DFT results

interstitial H in a-InGaZnO<sub>4</sub> at a reduced density of 4.75 g/cm³ by HSE06 + transition-state theory with r2SCAN prefactors (remark: a learned potential made the glass; the activation energy is too high, to judge by measurements) → std. dev. over samples of the defect's diffusion activation energy, q = +1, 100–400 °C 0.23 eV